Simulation summary

| Crystal | Symmetry | Method | Permittivity at 633 nm (ε1) | Permittivity at 633 nm (ε2) |
|---|---|---|---|---|
| Pd5Al2Si | Pbam | r2SCAN meta-GGA | -4.2 | 12 |
| tetragonal Ca$_{2}$Au$_{4}$Zn$_{3}$Ge | P-4m2 | r2SCAN meta-GGA | -17 | 18 |
| AgBa2N | #63 | r2SCAN+rVV10 | 6.4 | 16 |
| orthorhombic Pd$_{3}$Ag | Imm2 | r2SCAN meta-GGA | -8.8 | 17 |
| In5Bi6 | Immm | r2SCAN+rVV10 | -23 | 30 |
| tetragonal Zr$_{5}$MoRh$_{4}$ | P4/mmm | r2SCAN meta-GGA | -3.1 | 18 |
| B11 ZrAg | P4/nmm | r2SCAN meta-GGA | -4.5 | 27 |
| cubic CaPt$_{4}$In | F-43m | r2SCAN meta-GGA | 4.4 | 29 |
| hexagonal Y$_{2}$Zn$_{6}$Ge$_{3}$ | P-62m | r2SCAN meta-GGA | 18 | 39 |
| Sb2Se | C2/m | r2SCAN+rVV10 | -3.0 | 17 |
| Zr6CuIn2 | P-62m | r2SCAN meta-GGA | -2.7 | 18 |
| orthorhombic Zr$_{2}$BC | Cmcm | r2SCAN meta-GGA | 6.3 | 16 |
| YMg3Ir | P21/m | r2SCAN meta-GGA | -7.5 | 15 |
| cubic YCo$_{4}$In | F-43m | r2SCAN meta-GGA | 2.8 | 22 |
| orthorhombic BaSn | Cmcm | r2SCAN meta-GGA | 8.9 | 16 |
| orthorhombic Sc$_{2}$IrGa$_{6}$ | Cmmm | r2SCAN meta-GGA | 0.35 | 19 |